PBE predicts that FeB-type YNi (shear strain of +3.38% between the [010] and [001] directions) has an average nearest-neighbor distance ⟨d_NN⟩ of 2.679 angstrom, a shortest Y–neighbor distance in the first coordination shell of 2.866 angstrom and a longest Y bond length in the first coordination shell of 2.983 angstrom.
WC gives PbBi (P-6m2) (remark: doubtful: it includes the strain energy of another functional's geometry) a relative total energy (P4/mmm phase taken as zero) of -3.53 meV per atom.
PBEsol gives Al2PAs (C2) a conduction-band effective mass of 0.33 mₑ.
r²SCAN predicts that Ti3Cr3Al2C4 (P-3m1) (on the lattice of Ti3Ta3Al2C4) has an electronic density of states near the Fermi level (within about 0.4 eV) of 0.489 states/eV per atom, a near-E_F spin polarization of 36.91 % and a maximum local spin moment of 2.100 μB.